Calculated properties

With HSE06, we obtain for substitutional Nb on the Hf site in the TiN(001)/m-HfO2(010)/TiN(001) MIM stack, O-rich by 7.5 per nm² (3.0 Å from the electrode's outer plane at interface 1, at a site bonded to 7 O, 9.4×10¹³ per cm²) (remark: one site in one model; only its sign was checked against measurements) an electron injection barrier shift (positive = EWF increase) of -0.12 eV.